compound  symmetry  case  theory  remark  result
bare Ru(0001)  -  Br atom (bonded to 3 Ru of the surface) of reacted HBr (split into Br (on Ru) and H (on Ru)), coverage 0.99 per nm²  RPBE ΔSCF on r2SCAN+rVV10 geometries  other products may be lower  Fermi-referenced Br 3d5/2 XPS binding energy calibrated to a single measured peak 69.41 eV
gas-phase reaction Ga(NMe2)3 → Ga(NMe2)2 + NMe2  -  -  a collision-limit estimate on PBE0-D3(BJ)  not checked against measurements  upper-limit estimate of log10(k∞ / s⁻¹) at T = 200 °C -11.8; upper-limit estimate of log10(k∞ / s⁻¹) at T = 300 °C -6.2; upper-limit estimate of log10(k∞ / s⁻¹) at T = 400 °C -2.3
amorphous Al2O3 with 7.2 OH per nm²  -  H2 adsorbed on a full inhibitor layer of bis(dimethylamino)dimethylsilane (bound by SiMe2(NMe2)2 + H* → SiC4H12N* + C2H7N; 1.8 per nm²), 1.11 nm² cell  rev-vdW-DF2//r2SCAN+rVV10  r2SCAN+rVV10 missed its lab check on layers' densities and losses; one patch of a glass that a learned potential made; the slab has a lower form  adsorption energy of the intact molecule, negative when bound -0.07 eV
gaseous Mo(PhEt)(CO)3  -  PhEt: ethylbenzene  ωB97M-V//PBE0-D3(BJ)  -  multiplicity of the most stable spin state 1
gas-phase DEA reaction TaCl(NH2) + e⁻ → Ta(NH2) + Cl⁻  -  -  CCSD(T)//ωB97X-D3(BJ)  not checked against measurements; a ground state's spin is unsure  0 K thermochemical threshold energy 1.43 eV
alpha-quartz SiO2  P3221  Ag on Si's site  r2SCAN with HSE06 band edges  -  highest stable charge q 2 e; minimum stable charge state -3 e
bond scission in adsorbed SiHSiH to give 2 SiH* on Mo(321)  -  -  harmonic transition-state theory on rev-vdW-DF2  this method missed its lab check on barriers  log10 of the forward rate constant in s⁻¹ at 200 °C 8.2; log10 of the forward rate constant in s⁻¹ at 300 °C 9.1; log10 of the forward rate constant in s⁻¹ at 400 °C 9.7; log10(k_rev/s⁻¹) at 300 °C, per site at unit coverages 6.9
non-polar Pbcn phase of HfO2 with 37.5% of the cations replaced by Ti  -  stress-free, one quasi-random Hf20Ti12O64 cell  HSE06 on r2SCAN+rVV10 geometries  not checked against measurements  theoretical bandgap energy (counting any defect levels) 4.6 eV
zinc- and silicon-codoped wurtzite Al0.75Sc0.25N, with 2.08% and 2.08% of cation sites occupied, respectively  -  stress-free, one quasi-random Al34Sc12SiZnN48 cell  r2SCAN+rVV10  -  mean Z*⊥(Al), perpendicular to c 2.61 e; mean c-axis Born effective charge of Al 2.74 e; mean Z*⊥(Sc), perpendicular to c 2.99 e; mean c-axis Born effective charge of Sc 3.24 e; mean Z*⊥(Zn), perpendicular to c 1.80 e; mean c-axis Born effective charge of Zn 1.90 e
Pbcn HfO2 (100) slab in vacuum (8 cation layers)  -  indexed on a 4.9 × 5.7 × 5.2 Å cell, bare  HSE06 on r2SCAN+rVV10 geometries  this method missed its lab check; the k-mesh can miss a band edge  ionization energy (IE) from the bulk VBM to the mean vacuum level of the two faces 8.88 eV
Zn-doped GaN (P63mc, 2.78% of Ga sites substituted, 1.2×10²¹ cm⁻³)  -  periodic array of neutral dopants, at the undoped r2SCAN lattice, no spin-orbit coupling  TASK on r2SCAN geometries  the same calculation in HSE06 missed its lab check  Burstein–Moss shift of the undoped host at the same hole concentration in the rigid-band approximation 0.279 eV; Drude effective mass for an equal density of holes in the rigid bands of the undoped host 1.40 m_0; unscreened plasma energy of the undoped host in the rigid-band approximation at the same hole concentration 1.10 eV
CuBe2  Fd-3m  -  HSE06  not checked against measurements  ρλ at constant λ 13.1 ×10⁻¹⁶ Ω m²
Ga2O3 in the amorphous state  -  Ga atom (bonded to 5 O; 3.47 Å from the defect) at an O vacancy (charge +2; the missing O was bonded to 3 Ga; nearest metals Ga at 1.7 Å, Ga at 2.0 Å, Ga at 2.0 Å, Ga at 3.0 Å and Ga at 3.5 Å)  r2SCAN  not checked against measurements; a learned potential made the glass; includes a lasting rearrangement of the glass; without the cell's charged background, about 0.2 eV higher per unit of positive charge; with the core hole its sign may differ  initial-state contribution to the Ga 1s binding energy shift from the average over Ga atoms in the defect-free film -0.01 eV; initial-state contribution to the Ga 1s binding energy shift, referenced to the same atom with no defect present 0.17 eV
reaction Si2Cl6* → SiCl2SiCl3* + Cl* on Si-terminated CoSi2(111) precovered with 2.0 Co(Cp) per nm²  -  1.49 nm² cell  harmonic transition-state theory on optB88-vdW//rev-vdW-DF2  the same calculation in rev-vdW-DF2 missed its lab check on clean surfaces' barriers; the barrier may be too low, as DFT didn't follow the whole path  log10 of the forward rate constant in s⁻¹ at 200 °C 5.3; log10 of the forward rate constant in s⁻¹ at 300 °C 6.8; log10 of the forward rate constant in s⁻¹ at 400 °C 7.8; log10(k_rev/s⁻¹) at 300 °C, per site at unit coverages -6.0; common logarithm of the reaction probability per surface collision from the gas phase at 300 °C, layer blocking not included -2.7
gaseous CaCl2  -  name: calcium dichloride  r2SCAN-D4//ωB97X-D3(BJ)  not checked against measurements  vertical IP 10.03 eV; ionization energy (adiabatic) 9.43 eV; vertical electron affinity 0.86 eV; AEA 1.09 eV; E(neutral) − E(anion) at the anion's equilibrium geometry 1.29 eV
ionizing collision of an electron with a free MoCl2(OH) molecule producing MoCl(OH) + Cl⁺ + 2e  -  -  CCSD(T)//ωB97X-D3(BJ)  not checked against measurements  0 K thermochemical threshold energy 17.03 eV
bare Cu(100)  -  ordered monolayer of the alkyne C20H38 (R-C≡CH → RCC* + ½ H2, R = octadecyl), 5.26 molecules per nm², 2 per cell  BEEF-vdW on rev-vdW-DF2 geometries  not checked against measurements  reaction energy per molecule relative to the uncoated surface and gas-phase molecules (negative = favorable) -1.53 eV; bare-surface work function Φ0 4.74 eV
a 3-atom Cu cluster on β-Si3N4(0001) with 6.0 Si-H and 6.0 NH per nm²  -  unreacted with the surface  rev-vdW-DF2  the same calculation in r2SCAN+rVV10 missed its lab check; rests on an intact structure that is metastable against reacting with the surface; the flat form may be barely stable, or a saddle  energy of the heaped or upright form less the flat-lying form -0.28 eV
the reaction CHCC* → CH* + C2* on Al/Co-terminated CoAl(110)  -  -  RPBE//rev-vdW-DF2  the barrier may be too low, as DFT didn't follow the whole path  transition-state energy relative to the adsorbed reactant 0.68 eV
near-interface V_O, monoclinic HfO2(001) on amorphous SiO2  -  3.5 Å into the amorphous SiO2 from interface 2, at a site bonded to 2 Si  HISS  one site in one model; a metastable level in HSE06; includes a wider rearrangement of the stack; the same calculation in HSE06 missed its lab check  +2/+1 transition energy with respect to the valence-band top of monoclinic HfO2 3.48 eV
amorphous multicomponent oxide with In, Ga and Zn cations in a mole ratio of 2:1:2  -  O atom (bonded to 2 In and 1 Zn; to 2 In and 2 Zn without the defect; 2.82 Å from the defect) at an O vacancy holding one H (charge -1; as H on metal; the missing O was bonded to 2 Ga and 1 Zn; nearest metals Zn at 1.7 Å, Ga at 1.8 Å, Ga at 2.6 Å, Zn at 2.9 Å and In at 3.2 Å)  r2SCAN  such values missed their lab check; a learned potential made the glass; it may ionize in a larger cell; metals trap two of the electrons, and in HSE06 such forms are almost never as stable as charge +1; includes a lasting rearrangement of the glass; the sign means little, as η is near 1  C_Q (e²qQ/h) of ¹⁷O -3.54 MHz; asymmetry parameter of the nuclear quadrupole interaction 0.91
CsCl-type RhAl  -  -  PBEsol + Boltzmann transport with electron-phonon scattering  the same calculation in r2SCAN missed its lab check on Hall coefficients for a constant mean free path  ordinary low-field Hall coefficient RH at 295 K (negative for electrons) 2.15 ×10⁻¹⁰ m³/C; 295 K carrier Hall mobility (phonon scattering only) 51 cm² V⁻¹ s⁻¹
the gas-phase dissociative ionization e⁻ + OBr2 → BrO + Br⁺ + 2 e⁻  -  -  r2SCAN-D4//ωB97X-D3(BJ)  not checked against measurements  0 K thermochemical threshold energy 13.01 eV
c-Si  -  O-C pair (O_i–C_i), charge +1, Cs symmetry, atom: the defect's O, with 3 Si as neighbours  r2SCAN  -  Einstein wavenumber ν̃_E in the stiffest direction with the remaining atoms held fixed 691 cm⁻¹; Einstein-oscillator wavenumber ν̃_E for one atom vibrating along its second-stiffest axis in an otherwise rigid lattice 452 cm⁻¹; Einstein wavenumber along the softest principal axis (all other atoms fixed) 273 cm⁻¹
gaseous Ru(O)H2  -  name: dihydridooxoruthenium  ωB97M-V//ωB97X-D3(BJ)  the singlet is spin-contaminated, so the true gap is probably about twice this  electronic energy of the singlet state with respect to the triplet state 0.25 eV
BaTiO3(001) thin-film capacitor (polar tetragonal P4mm phase) with Ni-terminated NiAl(001) electrodes at zero bias (short circuit)  -  17 cation planes thick, ending in TiO2, CsCl-type NiAl strained to fit the film, abrupt single-domain model  PBEsol on r2SCAN+rVV10 geometries  the same calculation in HSE06 missed its lab check; carriers spilled into the film in r2SCAN+rVV10, so barriers and fields reflect a pinned band edge, not the interface  n-type Schottky barrier with polarisation pointing away from the interface 0.04 eV; electron injection barrier at the electrode to which the polarization points -0.27 eV; φBp at the interface where P points from the electrode into the film 1.77 eV; hole Schottky barrier height with polarization pointing toward the interface 2.08 eV
amorphous In-Ga oxide (In:Ga = 3:1)  -  In atom (bonded to 5 O; 3.88 Å from the defect) at an O vacancy (charge +2; the missing O was bonded to 3 In; nearest metals In at 2.2 Å, In at 2.3 Å, In at 2.3 Å, In at 3.6 Å and In at 3.6 Å)  r2SCAN  not checked against measurements; a learned potential made the glass; without the cell's charged background, about 0.2 eV higher per unit of positive charge; with the core hole its sign may differ  initial-state contribution to the In 1s binding energy shift from the average over In atoms in the defect-free film 0.47 eV; initial-state contribution to the In 1s binding energy shift, referenced to the same atom with no defect present 0.41 eV
an isolated pair of neutral Se and La atoms  -  lowest electronic state found, positive if the La end is positive  scalar-relativistic r2SCAN  -  permanent dipole moment (PDM) at R = 2.2 Å 4.05 D
interstitial Mo atom in Si-rich hydrogenated amorphous silicon nitride (a-SiN:H) containing 13 at.% H  -  charge +2, Fermi level at mid-gap, mean over cells' lowest sites  DD-PBE0 on r2SCAN geometries  not checked against measurements; the glass is a bond-switching model  solution energy relative to an isolated Mo atom -1.80 eV
free-standing single layer of 2H-WS2 with one W atom removed  -  -  rev-vdW-DF2  such values missed their lab check  ε(+/0) − Ev -0.21 eV; Ec − ε(+/0) 2.07 eV; ε(+1/0) vs. vacuum -6.14 eV; ε(0/-) − Ev 1.08 eV; Ec − ε(0/-) 0.78 eV; ε(0/-1) vs. vacuum -4.85 eV
carbon–molybdenum neutral-atom pair in isolation  -  lowest electronic state found, classical scattering by the repulsive part of the potential, by centre-of-mass energy  scalar-relativistic ωB97M-V  not checked against measurements  momentum transfer cross-section σmt at a collision energy of 100 eV 2.39 Å²; momentum transfer cross-section σmt at a collision energy of 300 eV 1.44 Å²; momentum transfer cross-section σmt at a collision energy of 1000 eV 0.678 Å²; momentum transfer cross-section σmt at a collision energy of 3000 eV 0.297 Å²
abstraction reaction RuCl4 + H → RuCl3 + HCl in the gas phase  -  -  transition-state theory with Eckart tunneling on CCSD(T)//ωB97X-D3(BJ)  not checked against measurements; in ωB97M-V at 300 °C it's limited by collisions, so only an upper bound; a ground state's spin is unsure; needs a change of spin, so may be far slower; a far lower saddle may exist; overstated, as the saddle lies below the reactants; its basis overbinds saddles with such heavy atoms, so the barrier is probably too low  quartet-channel log₁₀[k_HPL/(cm³ molecule⁻¹ s⁻¹)] at 100 °C -8.7; quartet-channel log₁₀[k_HPL/(cm³ molecule⁻¹ s⁻¹)] at 200 °C -8.6; quartet-channel log₁₀[k_HPL/(cm³ molecule⁻¹ s⁻¹)] at 300 °C -8.6; quartet-channel log₁₀[k_HPL/(cm³ molecule⁻¹ s⁻¹)] at 400 °C -8.5